First-principles data

Crystal, Space group, Case, Functional, Theoretical band gap [eV], measured
TaVPt2Al2, No. 115, -, r2SCAN+SOC, 0.17, -
Sr2Cr3As2O2, No. 119, (001)-plane biaxial strain: -1%, hybrid DFT (HSE06), 0.00, -
SrPtWO6, No. 149, -, hybrid DFT (HSE06), 3.47, -
CaAgSiGe2, No. 107, -, hybrid DFT (HSE06), 0.00, -
PdAg2Br6, P-31m, -, evGW0@r2SCAN, 0.73, -
Be4Te3Se, No. 38, -, HISS, 2.77, -
Co3InC, No. 221, -, hybrid DFT (HSE06), 0.00, -
MnFePtAl, No. 216, -, MS0, 0.00, -
gamma-P3N5, No. 44, at 8 GPa, hybrid DFT (HSE06), 4.29, "P3N5 (amorphous): optical gap 5.1 eV (film, approximate value)"
MgHg6Te7, No. 160, under uniaxial strain of +0.8% in the [0001] direction, hybrid DFT (HSE06), 0.16, -
Fr2CdH4, I4/mmm, +5.4% shear strain between [001] and [110], DFT (PBEsol), 1.32, -
ZnIn4As4S, No. 160, -, hybrid DFT (HSE06), 0.52, -